crystal; symmetry; functional; net spin moment [μ_B/atom]
Li2ZnBO2(BO3); Cmc21; r²SCAN; 0.00
SiBCP; P3m1; GGA-PBE; 0.00
Mg2VO3; P-3m1; HSE; 0.00
LiCaZr2F11; P1; r²SCAN; 0.00
Pd2HgSb2; P63/mmc; r2SCAN+rVV10; 0.00
chalcopyrite CdGeAs2; -; r²SCAN; 0.00
PbSn2ClF5; Cm; r2SCAN+rVV10; 0.00
PdBi; R3m; r²SCAN; 0.00
TlTaWO6; Ima2; r²SCAN; 0.00
NaPtSi; P213; r²SCAN; 0.00
K4Cu4Sn5Sb7; R3m; r²SCAN; 0.00
YAgTe2; R-3m; r²SCAN; 0.00
LiLaSiO4; Cc; r²SCAN; 0.00
Cs3Mn2Cl9; P1; r2SCAN+U+rVV10; 0.00
Zr4GeSb7; Pm; r²SCAN; 0.00
PbHgF4; I41/amd; optB86b-vdW; 0.00
Pb2TiSnO6; P4mm; HSE; 0.00
pyrite-type RuS2; Pa-3; GGA-PBE; 0.00
Ag3BiS3; R3m; r2SCAN+D4; 0.00
BaHfTe3; P63/mmc; r²SCAN; 0.00
MnPtTe3; P-3m1; r2SCAN+rVV10; 0.00
HgMnV2O6; I4/mmm; r2SCAN+U; 0.00
Ti2C; Fd-3m; r²SCAN; 0.00
Ba3FeS5; I4/mcm; r2SCAN+rVV10; 0.44
beta-Li2TiO3; -; r²SCAN; 0.00
BaSr(BH4)3Cl; Cmcm; r²SCAN; 0.00
Cs2NaAlF6; Fm-3m; PBE0; 0.00
WMn2B2; I4/m; r²SCAN; 0.91
AgTaF6; Fm-3m; r²SCAN; 0.00
AgI; Fm-3m; r2SCAN+D4; 0.00
Al2HfS4; P3m1; r2SCAN+rVV10; 0.00
Ba2Mg17; R-3m; r²SCAN; 0.00